{"compound": "trigonal MgCd5S6", "space_group": "P3m1, #156", "method": "DFT (r2SCAN)", "average volume per atom [Å³ per atom]": 25}